{"formula": "In₅As₂Sb₃", "sg": "R3̄m", "case": "(112̄0) surface plane, t_film = 4.1 Å", "xc": "GGA-PBEsol", "surface energy σ [J/m²]": 0.40}
{"formula": "SrAuAs", "sg": "P6̄m2", "case": "(112̄0) surface plane, t_film = 6.7 Å", "xc": "PET-OMat-S (machine-learned potential)", "surface energy σ [J/m²]": 0.71}
{"formula": "Mo₂SSe₂Te", "sg": "Cm", "case": "sheet, 2 monolayers", "xc": "HSE06+D3", "remark": "doubtful", "IP [eV]": 5.61}
{"formula": "Ti₁₀SiGe", "sg": "C2/m", "xc": "PET-OMAD-S (machine-learned potential)", "bulk modulus B [GPa]": 111}
{"formula": "Ca₂LaNi", "sg": "P4mm", "case": "(110) surface plane, t_film = 10.0 Å", "xc": "GGA-PBEsol", "surface energy σ [J/m²]": 0.64}
{"formula": "Ta2Si", "sg": "I4/mcm", "case": "Pt substituting for Si, 1 in 8", "xc": "WC", "remark": "doubtful: it includes the strain energy of another functional's geometry", "substitutional energy [eV]": 0.49}
{"formula": "LaCrOSe₂", "sg": "C2/m", "case": "(010) surface plane, t_film = 7.7 Å", "xc": "GGA-PBEsol", "total magnetic moment per atom [μB per atom]": 0.70}
{"formula": "Sc₄Y₄As₄BiSb₃", "sg": "R3m", "xc": "r²SCAN", "E_mix (ref. ScYAsSb and ScYAsBi, both R3m) [meV per atom]": 0.848}
{"formula": "LaPtSi₂", "sg": "Cmcm", "xc": "AM05", "electronic DOS in a window of about ±0.4 eV centered on the Fermi energy [states/eV per atom]": 0.371}
{"formula": "LaTl₅S₄", "sg": "C2/m", "xc": "HSE", "calculated minimum direct band gap [eV]": 1.954}
{"formula": "Ba₆PtNi", "sg": "P3̄1c", "case": "Co substitutional on Pt, sublattice concentration 1/4", "xc": "HSE", "electronic DOS in a window of about ±0.4 eV centered on the Fermi energy [states/eV per atom]": 0.698}
{"formula": "HfZr₂Ti₄N₇", "sg": "R3m", "xc": "rev-vdW-DF2", "remark": "doubtful: it includes the strain energy of another functional's geometry", "ΔHf [eV per atom]": -1.92}
{"formula": "Zr₅TaGe₄", "sg": "P4/m", "case": "neutral Ge self-interstitial, 30-atom supercell, elemental reference states", "xc": "vdW-DF-C09", "remark": "doubtful: it includes the strain energy of another functional's geometry", "E_form [eV]": -0.11}
{"formula": "Y4RuCu2Zn", "sg": "R-3m", "xc": "r²SCAN", "a-axis lattice constant [angstrom]": 4.917, "cell parameter along the c axis [angstrom]": 23.98}
{"formula": "Sc3RhAl3Sn2", "sg": "P-62m", "xc": "r2SCAN-L", "remark": "doubtful: it includes the strain energy of another functional's geometry", "ΔHf [eV per atom]": -0.70}
{"formula": "W3Mo3Al2", "sg": "Pmm2", "case": "V substituting for W (site 1 of 2), 1 in 12", "xc": "HSE", "electronic DOS in a window of about ±0.4 eV centered on the Fermi energy [states/eV per atom]": 0.326}
{"formula": "BaCaCoNaN", "sg": "Imma", "xc": "r²SCAN", "electronic DOS in a window of about ±0.4 eV centered on the Fermi energy [states/eV per atom]": 0.539}
{"formula": "Au₄Ag₃In₂", "case": "(001) film, thickness ≈ 8 Å, indices referred to the ordered cell, Cu substituted for the outermost Ag", "xc": "HSE", "remark": "doubtful", "workfunction [eV]": 4.18}
{"formula": "Fr3Bi", "sg": "Fm-3m", "case": "(110) surface, 9.9 Å film", "xc": "r²SCAN", "average nearest-neighbor distance ⟨dNN⟩ [angstrom]": 4.015, "film thickness t from the outermost nuclear positions [angstrom]": 7.780, "shortest interatomic distance [angstrom]": 3.937}
{"formula": "Nb₂PtGa₃", "sg": "P6₃/mmc", "case": "(101̄0) surface plane, t_film = 8.9 Å", "xc": "GGA-PBEsol", "electronic DOS in a window of about ±0.2 eV centered on the Fermi energy [states/eV per atom]": 0.747}
{"formula": "Bi₄Te₄SO", "sg": "P2/m", "xc": "DFT-LDA", "remark": "doubtful: it includes the strain energy of another functional's geometry", "ΔHf [eV per atom]": -0.34}
{"formula": "Sc₅CoAg₄", "sg": "P4/mmm", "case": "(110) surface plane, t_film = 4.6 Å", "xc": "GGA-PBEsol", "remark": "doubtful", "total magnetic moment per atom [μB per atom]": 0.00}
{"formula": "HfAgGe₂", "sg": "P4/nmm", "case": "Si substitutional on Ge (next to 4 Ge and 4 Hf), sublattice concentration 1/16", "xc": "BEEF-vdW", "electronic DOS in a window of about ±0.4 eV centered on the Fermi energy [states/eV per atom]": 0.403}
{"formula": "Li₂ZnSnS₄", "sg": "Pc", "case": "Au substitutional on Zn, with 12.5% gold", "xc": "r2SCAN+rVV10", "M_tot per cell [μ_B]": 1, "highest spin magnetic moment among all atomic sites [μ_B]": 0.261}